DFT results

[HSE06 hybrid DFT] rhombohedral ordered Sn₁.₅Si₂.₅GeC₃ (R3m), substitutional N impurity at the C site (site 3 of 6), x_N = 5.56% (remark: doubtful: the cells may differ in a second way, such as a distortion that only some of them made, so their differences needn't come from the stated change): density of states within about 0.4 eV of the Fermi level = 0.122 states/eV per atom
[DFT-LDA] hexagonal Zn₇Al (P-6m2): density of states within about 0.4 eV of the Fermi level = 0.240 states/eV per atom
[DFT (PBEsol)] Zr5S8 (R-3m): density of states within about 0.4 eV of the Fermi level = 0.366 states/eV per atom
[HSE06 hybrid DFT] tetragonal CaLa₂CBi (P4/mmm), neutral Bi on the Ca site, 30-atom simulation cell: density of states within about 0.4 eV of the Fermi level = 0.298 states/eV per atom